Computed values

r2SCAN+rVV10 gives ordered BeSn0.5Si0.5As2 (I-4, No. 82) a K_0 of 77 GPa. r2SCAN+U predicts that MoVO3 (R-3, No. 148) has an enthalpy of formation of -2.22 eV per atom. DFT-r2SCAN gives Pd2PtAl6 (Immm) a ρ_calc of 6.13 g/cm^3, an E_compound − E_competing phases of 29 meV/atom, a cohesive energy E_c of 4.68 eV per atom and a density of states at the Fermi level of 0.36 per eV per atom. RPBE gives the (0001) surface of MnRh2Ga2Al2 (R-3m) an adsorption energy of atomic hydrogen at the GGA-RPBE level of -0.07 eV. DFT-r2SCAN gives Ni5Pd4 (I4/mmm) a V/N of 12.7 Å³ per atom. DFT-r2SCAN predicts that Pt2YBa (Pmmn, No. 59) has a total magnetic moment per atom of 0.00 μ_B/atom. r2SCANh gives NiAl6TiO12 (R-3) a computed E_gap of 3.82 eV. DFT-r2SCAN gives ordered AlAs0.25P0.75 (Pmn21, No. 31) a ρ_calc of 2.71 g/cm^3, an E_compound − E_competing phases of 8 meV/atom and a cohesive energy E_c of 4.13 eV per atom. DFT-r2SCAN predicts that BiCuTi3 (P4/nmm, No. 129) has a ρ_calc of 7.66 g/cm^3, a cohesive energy E_c of 4.20 eV per atom and a density of states at the Fermi level of 0.791 per eV per atom. HSE06+D3 gives Pb2UO5 (Immm) a V/N of 16.0 Å³ per atom. RPBE predicts that the (112) surface of CuSbAs2 (I-42d) (remark: relaxed again to a volume 12% larger than its try's) has an adsorption energy of atomic hydrogen at the GGA-RPBE level of -0.42 eV. DFT-r2SCAN predicts that Al2MgCaSi2N6 (P1, No. 1) has a K_0 of 187 GPa.